Calculated properties

Within DFT (r2SCAN), Li2(BF4)F (space group No. 2) is found to have a formation enthalpy of -3.1 eV/atom.
Within r²SCAN+rVV10, InNbS2 (space group No. 187) is found to have a formation enthalpy of -1.1 eV/atom.
Ge2Br3Cl (space group P21) was studied in optB86b-vdW, where its formation enthalpy equals -0.6 eV/atom.
KLuInF7 (space group No. 38) was studied in DFT (r2SCAN), where its formation enthalpy equals -3.5 eV/atom.
O1-NiO2 (space group No. 164) was studied in r²SCAN+U+rVV10, where its formation enthalpy equals -0.7 eV/atom.
Within DFT (r2SCAN), YCd3 (space group Cmcm) is found to have a formation enthalpy of -0.3 eV/atom.
LuPtZn (space group Pnma) was studied in r²SCAN+rVV10, where its formation enthalpy equals -1.0 eV/atom.
Within r²SCAN+D4, AlTeBr3Cl4 (space group No. 147) is found to have a formation enthalpy of -1.1 eV/atom.